compound & space group & lab value & method & remark & result \\
\hline
Ti-V-Co compound Ti₄VCo & P4/mmm & - & HSEsol & - & density of states N(E) averaged over approximately E_F ± 0.4 eV 1.097 states/eV per atom \\
Mg2InHf3Ir6 & Immm & - & vdW-DF & - & density of states N(E) averaged over approximately E_F ± 0.4 eV 0.273 states/eV per atom \\
Mn₃ZnN antiperovskite & - & ordered moment 0.617 μB (cubic, for Mn, 4.2 K, Mn I site) & r²SCAN & doubtful: two programs disagree under PBEsol & density of states N(E) averaged over approximately E_F ± 0.4 eV 0.376 states/eV per atom; maximum site-projected spin moment 3.257 μB \\
Ti-W-Rh-Ga compound TiWRhGa & Imm2 & - & r²SCAN+D3(BJ) & - & density of states N(E) averaged over approximately E_F ± 0.4 eV 1.169 states/eV per atom \\